Task: estimate the HSE06 result for RbScGaF7 (space group Amm2, no. 38) (+1.2% uniaxial strain along [001]).
Answer: longest distance from Rb to its first shell of neighbours 3.317 Å and mean transverse strain -0.242 %

Task: estimate the HSE06 result for RbLiCuAs (space group P21/m, no. 11) (+3% biaxial strain in the (001) plane).
Answer: longest distance from Rb to its first shell of neighbours 4.430 Å and strain normal to the (001) plane -2.818 %

Task: estimate the HSE06 result for Rb4CuAu3O8 (space group Cm, no. 8) (at 2 GPa).
Answer: longest distance from Rb to its first shell of neighbours 3.021 Å and change in volume -8.143 %

Task: estimate the PBEsol result for RbAuSe (space group Cmcm, no. 63) (+1% biaxial strain in the (001) plane).
Answer: longest distance from Rb to its first shell of neighbours 4.082 Å and strain normal to the (001) plane -0.859 %

Task: estimate the PBEsol result for RbTe (space group Pbam, no. 55) (+0.8% uniaxial strain along [100]).
Answer: longest distance from Rb to its first shell of neighbours 3.915 Å and mean transverse strain -0.164 %

Task: estimate the r2SCAN result for rubidium orthosilicate (Rb4SiO4) (space group P-1, no. 2) (-3% uniaxial strain along [100]).
Answer: longest distance from Rb to its first shell of neighbours 3.079 Å and mean transverse strain 0.892 %